When Zr₃NiO (space group Cmcm) (relaxed using the r2SCAN functional, a the shortest axis and b the longest) is calculated with r2SCAN meta-GGA, the (ρ₀λ)_a, constant mean free path is 12.3 ×10⁻¹⁶ Ω m², the ρ₀λ product along b (constant mean free path approximation) is 19.4 ×10⁻¹⁶ Ω m², the (ρ₀λ)_c, constant mean free path is 17.6 ×10⁻¹⁶ Ω m² and the product of bulk resistivity and electron mean free path ρ0λ (constant λ, conductivity averaged over directions) is 15.8 ×10⁻¹⁶ Ω m².

We ran RPBE on Li₂PtGa (space group F4̄3m) (remark: not checked against measurements) and found that its ρ₀λ figure of merit in the constant-mean-free-path approximation is 9.02 ×10⁻¹⁶ Ω m².

When Hf₂Si (space group I4/mcm) is calculated with r2SCAN meta-GGA (remark: not checked against measurements), the (ρ₀λ)_a, constant mean free path is 31.7 ×10⁻¹⁶ Ω m², the (ρ₀λ)_c, constant mean free path is 11.9 ×10⁻¹⁶ Ω m² and the directionally averaged resistivity–mean free path product, constant-λ approximation is 20.4 ×10⁻¹⁶ Ω m².

We ran DFT (PBEsol) on SnTaS₂ (space group P6₃/mmc) (structure optimized with r2SCAN) and found that its (ρ₀λ)_a, constant mean free path is 19.4 ×10⁻¹⁶ Ω m², its (ρ₀λ)_c, constant mean free path is 61.7 ×10⁻¹⁶ Ω m² and its product of bulk resistivity and electron mean free path ρ0λ (constant λ, conductivity averaged over directions) is 25.2 ×10⁻¹⁶ Ω m².